AlGa3Ag (space group P63mc, No. 186), neutral gallium-site vacancy (VGa) (next to 3 Al and 9 Ga), 40-site supercell, all Δμ = 0 relative to the elemental phases; PBEsol (remark: doubtful); defect formation energy 0.47 eV